When La4Ru4Si3Ge in I4mm (at 1.5 GPa) is calculated with DFT (PBEsol), the softest optical mode frequency at q = 0 (negative if unstable) is 85.69 cm-1.
When FeGe2 (iron digermanide) in P42/mnm is calculated with HSE06 hybrid DFT, the softest optical mode frequency at q = 0 (negative if unstable) is 78.19 cm-1.
We ran PET-MAD-S 1.6 (machine-learned potential) on Zr3N2 in R-3m (-2.4% [1-100] uniaxial strain) and found that its softest optical mode frequency at q = 0 (negative if unstable) is 99.42 cm-1.
When NaO (sodium peroxide) in P-6m2 is calculated with r2SCAN meta-GGA, the softest optical mode frequency at q = 0 (negative if unstable) is 165.6 cm-1, the mean κ_lat (T = 300 K) is 4.128 W/(m·K), the lattice thermal conductivity κ⊥ (normal to c) at 300 K is 4.389 W/(m·K), the κL along the c axis at 300 K is 3.605 W/(m·K) and the isotropic average of the lattice thermal conductivity tensor at 300 K in the absence of isotopic disorder is 4.129 W/(m·K).
When K2CuIrH6 in P-3m1 (-0.5% biaxial strain in the (0001) plane) is calculated with MACE-MPA-0+D3(BJ) (machine-learned potential), the softest optical mode frequency at q = 0 (negative if unstable) is -58.94 cm-1.
When Fe4HfSi3 in P4/mmm (biaxially strained by -2% in the (001) plane) is calculated with MACE-MPA-0 (machine-learned potential), the softest optical mode frequency at q = 0 (negative if unstable) is 151.2 cm-1.
When Fe2PtPd in P4/mmm ((001) biaxial strain, ε∥ = +2.4%, ε⊥ = 0) is calculated with SevenNet-l3i5 (machine-learned potential), the softest optical mode frequency at q = 0 (negative if unstable) is -68.73 cm-1.
We ran r2SCAN meta-GGA on Co3PtGeSi3 in R3 and found that its softest optical mode frequency at q = 0 (negative if unstable) is 103.8 cm-1.
We ran PET-OMat-S (machine-learned potential) on Zn5S2Te3 in R3m and found that its softest optical mode frequency at q = 0 (negative if unstable) is 29.91 cm-1.
When Sr2OsRuFe2Si4 in C222 is calculated with r2SCAN meta-GGA (remark: not the ground state), the softest optical mode frequency at q = 0 (negative if unstable) is 97.55 cm-1.
We ran SevenNet-0 (machine-learned potential) on K2NbRuO6 in Fm-3m and found that its softest optical mode frequency at q = 0 (negative if unstable) is 121.1 cm-1.
When TiGaSi in Cmcm is calculated with r2SCAN meta-GGA, the softest optical mode frequency at q = 0 (negative if unstable) is 107.6 cm-1.